{"formula": "As2BaO8Ti", "sg": "P-3", "case": "N at the O position (4-fold site), sublattice concentration 1/24", "xc": "GGA-PBEsol", "total spin magnetic moment of the cell [μ_B]": 1, "largest on-site spin moment [μ_B]": 0.588}
{"formula": "AuC2SnZr4", "sg": "P-6m2", "case": "neutral interstitial H, supercell of 32 atoms", "xc": "GGA-PBEsol", "near-Fermi-level density of states (DOS, window half-width ≈ 0.4 eV) [states/eV per atom]": 0.502}